Simulation summary

monoclinic strontium copper germanide (SrCu3Ge2) (space group C2/m, No. 12), (100) surface, slab thickness = 7.1 Å by hybrid DFT (HSE06) (remark: doubtful) => density of states within about 0.2 eV of the Fermi level 0.346 states/eV per atom